First-principles data

r²SCAN gives CeAuCd [P-62m] a shortest Au–Cd distance of 2.86 Å and a shortest Ce–Au distance of 3.15 Å. r²SCAN gives Pt₃YSi [P4mm] a Bader volume averaged over Y sites of 14.4 Å³, a Bader volume averaged over Pt sites of 21.9 Å³ and a Bader volume averaged over Si sites of 8.4 Å³.